Within r2SCAN, Zr5Zn3 in P4/mmm, No. 123 is found to have a cell volume per atom of 19.9 Å³ per atom.
Tb2CoGe2 in C2/m, No. 12 was studied in r2SCAN, where its K0 equals 90 GPa.
Within r2SCAN, Ca2Au3Al in Fmmm, No. 69 is found to have a mean Bader effective charge QB of Ca of 1.44 e, a mean Bader effective charge QB of Au of -1.40 e and a mean Bader effective charge QB of Al of 1.32 e.
Cs2ZnCoO4 in Fddd was studied in r2SCAN+U, where its heat of formation equals -1.36 eV per atom.